compound, symmetry, system, method, remark, electron effective mass [electron masses], observed
SiO2, P6222, at 5 GPa, PBE+D3(BJ), -, 0.53, "SiO2 (amorphous): electron mass 0.5 m_e (film, tunnelling effective mass, thermally grown thin oxide, Fowler-Nordheim tunnelling)"
Mg2CdZn3O6, P3m1, "(11-20) biaxial strain, ε = +2.4%", PBE+U, -, 0.24, -
Sc2AlN3, P-3m1, -, GGA-PBE, -, 0.31, -
α-GaPO4, P3121, +1% biaxial strain in the (0001) plane, GGA-PBE, -, 0.52, -
Al6PAs5, Pm, -4.5% biaxial strain in the (001) plane, GGA-PBEsol, -, 0.29, -
ZrPtS2Se2, -, "2D sheet, uniaxially strained by +4.5% along a shortest lattice vector, transverse dimensions unchanged", r2SCAN meta-GGA, -, 0.42, -
Li2TaNbO6, R3, under 6 GPa, GGA-PBE, doubtful, 1.47, -
GeSi5N8, Pm, -, GLLB-SC, -, 0.43, -
KCoO4, I41/a, -, AM05, -, 2.37, -
CdZn2Te3, C222_1, -, GGA-PBE, -, 0.07, -
InGaSeTe, -, "sheet, +2.4% biaxial strain in its plane", GGA-PBE, -, 0.17, -
Hf2ZrSiO8, I-4m2, -, PBEsol+U, -, 0.59, -
NaAgBr2, P3m1, -, TPSS, -, 0.29, -
K2AgAlCl6, Fm-3m, "+1.6% biaxial strain in the (001) plane, other dimensions held", GGA-PBE, -, 0.32, -
Mg3SnGe2Si2N8, P1, -, mBJ, doubtful, 1.48, -
GaAl3O6, Cm, -, GGA-PBEsol, -, 0.35, -
Cu2AlGaSe4, P-3m1, -, GGA-PBE, doubtful, 0.12, -
HgZnS2, P3m1, -, GGA-PBEsol, -, 0.06, -
H2CdGeO4, Pm, -, GGA-PBEsol, -, 0.25, -
GeSi7C8, R3m, -, GFN1-xTB (tight binding), -, 0.41, -
RbTcO4, I4_1/a, under 3 GPa, GGA-PBE, -, 2.37, -
BaPbTi2O6, Pmm2, -, GGA-PBEsol, doubtful, 0.67, -
Ga4AlAs5, Imm2, -, GGA-PBEsol, -, 0.04, -
HfTiSiGeO8, I-4m2, -, mBJ, doubtful, 6.29, -